| formula | space group | system | method | remark | result | expt. |
|---|---|---|---|---|---|---|
| CuIn | C2/m | - | r²SCAN | - | magnetic moment per atom 0.00 μ_B/atom | - |
| H/OCH₃-functionalized 3C-SiC(111) (Si face, H:OCH₃ = 2:1, ε = +1%) | - | - | PBEsol | - | surface grafting energy -0.224 eV per site | - |
| Ba₃Te₂O₉ | P6₃/mmc | - | r²SCAN | - | enthalpy of formation -2.16 eV per atom | - |
| K26Si6O25 | P3 | - | r²SCAN | - | enthalpy of formation -2.12 eV per atom | - |
| Na3Al2(PO4)3 | C2/c | gap: G0W0, wavelength: 193, thickness: 500 | r²SCAN with independent particles and G0W0's gap, where absorption reaches 1 per μm | 1.38 eV above the gap | E(α = 1 μm⁻¹) 10.33 eV | - |
| Si: silicon with 1 C and 2 N added, and 1 Si removed, structure 8cfaab | - | - | Our DFT code (PBEsol) | - | energy relative to the initial configuration 0.71 eV | - |
| rock salt silver chloride | - | - | HSE06 | - | calculated electronic band gap 2.41 eV | band gap = 3.2 eV (rock-salt, 300 K, indirect) |
| Ca₃Ni₇B₂ | R-3m | - | r²SCAN | - | magnetic moment per atom 0.00 μ_B/atom | - |
| TiSnO₃ | I4/m | - | r²SCAN | - | magnetic moment per atom 0.00 μ_B/atom | - |
| potassium lanthanum sulfide | R-3m | - | r²SCAN | - | magnetic moment per atom 0.00 μ_B/atom | - |
| PtGa | P213 | - | r²SCAN | - | mean atomic volume 14.9 Å3/atom | - |
| inverse spinel magnesium orthostannate | Imma | - | r²SCAN | - | calculated electronic band gap 3.46 eV | - |
| Ca3PBr3 | Pm-3m | - | r²SCAN | - | enthalpy of formation -2.04 eV per atom | - |
| cubic GaN doped with magnesium to a concentration of 10^16 cm⁻³ and annealed at 800 °C after growth at 1400 °C, anion share 0.9 and a hydrogen pressure of 10^−2 bar | - | - | VASP (PBEsol with hybrid band edges) | hydrogen from H2 or its compound with the anion, whichever gives it the lower chemical potential | acceptor energy level 0.127 eV | - |
| hexagonal zinc indium sulfide | P3m1 | - | r²SCAN+rVV10 | - | mass density 4.43 g/cm3; E_coh 3.50 eV per atom | ZnIn2S4 (layered hexagonal): density = 4.38 g/cm³ |
| HfN gate on 1.8-nm-thick HfO₂ and 0.5-nm-thick SiO₂ with a capping plane containing 1 Sr and an oxygen plane containing 2 N | - | - | PBEsol | - | interfacial work of separation 6.31 J/m² | - |